| formula | symmetry | case | theory | remark | result |
|---|---|---|---|---|---|
| Al2In2N2PAs | Pmm2 | -1% biaxial strain in the (100) plane | HSE06 | - | lowest optical phonon at the zone centre (negative if imaginary) 90.03 cm⁻¹ |
| SrCu2Ge | R-3m | on the lattice of SrCu2Sn | HSE06 | - | theoretical band gap 0.00 eV |
| CsIrSe2 | P-3m1 | on the lattice of CsIrS2 | r2SCAN | without LO-TO splitting | highest zone-center phonon 243 cm⁻¹ |
| NaSrScF6 | P312 | - | PBEsol | - | electron effective mass 0.74 electron masses |
| RbSc2F7 | Cmmm | - | r2SCAN+D3(BJ)-ATM | without LO-TO splitting | highest zone-center phonon 536 cm⁻¹ |
| MoIrGe | Imma | - | HISS | - | density of states within about 0.2 eV of the Fermi level 0.393 states/eV per atom |
| NaLiAl2Te4 | I-4 | - | HSE06 | without LO-TO splitting | highest zone-center phonon 327 cm⁻¹ |
| ScWN3 | Pm | - | EV93 | - | hole mass (harmonic mean over directions) 0.334 m_e |
| TiCu2 | P6/mmm | - | BEEF-vdW | - | theoretical band gap 0.00 eV |
| Ag2HgSbTe4 | I-42m | - | PET-OMAD-S (machine-learned potential) | - | volume 33.7 Å³ per atom |
| MoSbBi | I4/mmm | at 2 GPa | rVV10 | - | lattice constant a 3.268 Å; lattice constant c 28.61 Å; density 9.273 g/cm³; mean distance to the nearest neighbour 2.912 Å; shortest distance from Bi to its first shell of neighbours 3.100 Å; longest distance from Bi to its first shell of neighbours 3.268 Å |
| MgTiRhTl | F-43m | - | LDA | - | formation energy -0.25 eV per atom |
| strontium selenogallate (SrGa2Se4) | I422 | - | PBEsol | - | theoretical band gap 1.69 eV |
| TiAl2 | Cmmm | -2% biaxial strain in the (100) plane | r2SCAN+D3(BJ)-ATM | - | theoretical band gap 0.00 eV |
| monochlorogermane (GeH3Cl) | Cmc21 | at 1.5 GPa | HSE06+D3 | without LO-TO splitting | highest zone-center phonon 2248 cm⁻¹ |
| Ag2HgGeSe4 | I-42m | - | HSE06 | - | volume 26.7 Å³ per atom |